Within LAK on r2SCAN geometries, an O atom (bonded to 1 In and 2 Ga at 1.83 to 2.22 Å) in amorphous oxide of In and Ga in the atomic ratio 3:1 (pristine structure from quench run 1) (remark: such values missed their lab check; a learned potential made the glass) is found to have a quadrupole coupling C_Q of ¹⁷O of 5.89 MHz. Within r2SCAN on HSE06 geometries, substitutional carbon on the oxygen site in monoclinic zirconia in P2$_{1}$/c (charge +1, spin 1/2, on the O site with 3 Zr at a mean 2.09 Å, about C1 symmetry, nucleus: Zr with 7 O at 2.04 to 2.31 Å, 3.22 Å from the atom with the most spin) (remark: this charge is never the stable one; the isotropic part lacks core polarization; in a test radical the isotropic part was over 25% off the all-electron value) is found to have an axial ⁹¹Zr hyperfine coupling b (A∥ = a + 2b) of -1.60 MHz.